| Compound | Symmetry | Functional | ΔEf [eV atom⁻¹] |
|---|---|---|---|
| orthorhombic Ga2Mo3N6 (gallium molybdenum nitride) | #63 | r2SCAN meta-GGA | -0.47 |
| tetragonal ZrOSe | #129 | vdW-DF-cx | -2.48 |
| orthorhombic Gd-Ni-Pb compound Gd3Ni2Pb | #62 | r2SCAN meta-GGA | -0.34 |
| monoclinic Co2NbSi (cobalt niobium silicide) | #8 | r2SCAN meta-GGA | -0.41 |
| orthorhombic Bi2CuAlS5 (bismuth copper aluminum sulfide) | #25 | r2SCAN+rVV10 | -0.60 |
| orthorhombic Ba2RuO6 (barium ruthenium oxide) | #44 | r2SCAN meta-GGA | -1.88 |
| Y2TiSnO6 | Ima2 | r2SCAN+rVV10 | -3.19 |
| trigonal Rh2ZrS5 (rhodium zirconium sulfide) | #164 | r2SCAN+rVV10 | -0.90 |